Calculated properties

HSE predicts that the (101) surface of Y5Pd4In [P4/mmm] (10.3 Å film) (remark: doubtful: it includes the strain energy of another functional's geometry) has an E_surf of 1.39 J m⁻².

GGA-PBEsol predicts that a neutral Sn interstitial in orthorhombic SnPdS [#29] (24-atom supercell, elemental reference states) has an E_form of 3.84 eV.